formula, space group, case, functional, remark, result
Ru₆Al₅P (ruthenium aluminum phosphide), No. 71, "neutral Al-site vacancy (site 1 of 3), 24-site supercell, all Δμ = 0 relative to the elemental phases", r²SCAN+D3(BJ)-ATM, -, formation energy E_f 3.8 eV
SrAl₂Te₄ (strontium aluminum telluride), No. 125, -, r²SCAN, -, enthalpy of formation -1.0 eV atom⁻¹
Y3BiTe2, C2/m, -, r²SCAN+SOC, doubtful: it includes the strain energy of another functional's geometry, enthalpy of formation -1.4 eV atom⁻¹
CaPd2NiGa4, R-3m, -, r²SCAN, -, compression modulus 87 GPa
Ruddlesden-Popper Ba₂SnO₄, -, "(100) slab, 4.2 Å thick layer", GGA-PBEsol, -, electron affinity 2.2 eV
CuI₃ (copper iodide), No. 2, "neutral Cu-site vacancy, 32-atom simulation cell", HSE06, -, N(E) within ~0.4 eV of E_F 0.417 states/eV per atom
MoAl5, P6322, "W substituting for Mo, 1 in 6", r²SCAN, -, a 4.872 angstrom; c lattice constant 8.832 angstrom; average bond length at the dopant site (12 nearest neighbors) 2.774 angstrom; atomic volume change ΔΩ/Ω_0 -0.029 %
In₂Al₃P₂Sb₃, No. 8, -, r²SCAN, -, a 7.416 angstrom; length of lattice vector b 4.282 angstrom; c lattice constant 17.71 angstrom